Simulation summary

Q: What does DFT (r2SCAN) give for MgPd12Ga3 in P4/mmm?
A: The electrons per atom (filled shells, Pd 4d) is 9.3, the band centre from the Fermi level (filled shells, Pd 4d) is -2.66 eV, the electrons per atom (filled shells, Ga 4s) is 1.2, the band centre from the Fermi level (filled shells, Ga 4s) is -6.46 eV, the electrons per atom (filled shells, Ga 4p) is 2.0 and the band centre from the Fermi level (filled shells, Ga 4p) is -3.83 eV.

Q: What does DFT (r2SCAN) give for Tb3Au3Ga8 in Immm (remark: metallic, and in good metals electrons carry most of the heat)?
A: The bulk over shear modulus is 2.30, the longitudinal sound speed is 3.88 km/s, the transverse sound speed is 2.04 km/s, the mean sound speed is 2.28 km/s, the Debye temperature is 255 K and the minimum lattice thermal conductivity is 0.63 W/(m K).

Task: estimate the DFT (r2SCAN) result for YCo₂Zn₄ in I4/mmm (remark: metallic, and in good metals electrons carry most of the heat).
Answer: bulk over shear modulus 1.87, longitudinal sound speed 5.04 km/s, transverse sound speed 2.82 km/s, mean sound speed 3.14 km/s, Debye temperature 382 K and minimum lattice thermal conductivity 0.99 W/(m K)

Q: What does DFT (r2SCAN) give for TaMnCoGa in F4̄3m?
A: The energy above hull is 139 meV/atom, the cohesive energy is 4.87 eV/atom, the density is 11.82 g/cm³ and the formation energy with spin-orbit coupling is -0.182 eV/atom.